Calculated properties

* Cd₂MgSeTe₂ [Imm2]: r2SCAN atomic volume 32 Å^3/atom
* NbW [Cmmm], at 7.5 gigapascals: PBEsol atomic volume 16 Å^3/atom